Simulation summary

## gadolinium yttrium nitride GdY2N3 (P-3m1)
r2SCAN with spin–orbit coupling results
orbital moments (spins along c, Gd): 0.011 μB
orbital moments (spins along a, Gd): 0.012 μB

## Cu2CdSnSe2S2 (Fmm2)
r2SCAN results
rms displacement along one axis at 0 K (Cu): 0.055 Å
rms displacement along one axis at 0 K (Cd): 0.046 Å
rms displacement along one axis at 0 K (Sn): 0.039 Å
rms displacement along one axis at 0 K (Se): 0.044 Å
rms displacement along one axis at 0 K (S): 0.052 Å

## Sb2SiTe4 (R-3m), holes
HSE06 with spin–orbit coupling results
Seebeck coefficient at 600 K (doping 1e+18 per cm³): 114 μV/K

## PtSeTe on SnS
r2SCAN+rVV10 results
interface dipole: 0.071 eV